formula & space group & theory & average volume per atom [A^3/atom] \\
\hline
cubic B1 N3 Ti4 & Pm$\bar{3}$m & PBEsol & 9.7 \\